{"compound": "rutile TiO2", "space_group": "P4_2/mnm", "system": "V_O defect, charge +1, spin 1/2, about Cs symmetry, nucleus: Ti with 6 O at 1.99 to 2.05 Å, with the most spin", "method": "r2SCAN on HSE06 geometries", "remark": "hardly checked against measurements for such a metal; the defect's images may have set the spin's place; its structure isn't quite that of the measured centre; the orbital term is left out, and may be large; in a test radical the isotropic part was over 25% off the all-electron value", "⁴⁷Ti anisotropic hyperfine coupling b (A∥ = a + 2b) [MHz]": 8.48}
{"compound": "beta-Si3N4", "system": "V_N–Ti_Si center, charge -3, spin 1, on the N site with 3 Si at a mean 1.74 Å, about Cs symmetry, nucleus: Ti with 3 N at 2.02 to 2.11 Å and 2 Si at 2.48 Å, part of the defect and with the most spin", "method": "HSE", "remark": "transition-metal guests' couplings missed their lab check; the ground state is unsure; the orbital term is left out, and may be large", "⁴⁷Ti anisotropic hyperfine coupling b (A∥ = a + 2b) [MHz]": -4.66}